Simulation summary

At the PET-OMat-S (machine-learned potential) level, trigonal Mg₂ZnO₃ (space group #164) (-2% biaxial strain in the (0001) plane) shows a lowest zone-center optical phonon frequency (negative if imaginary) of 137.1 cm^-1. At the Stillinger-Weber (force field) level, sphalerite (zinc monosulfide) (+3% shear strain between [110] and [001]) shows a lowest zone-center optical phonon frequency (negative if imaginary) of 470.6 cm^-1.